First-principles data

We ran linear response in PBEsol on YbAl2 (Fd-3m) and found that its electron-phonon coupling constant is 0.24.

When LiLa₂Rh (Fm3̄m, cubic) is calculated with linear response in PBEsol, the electron-phonon coupling constant is 1.38.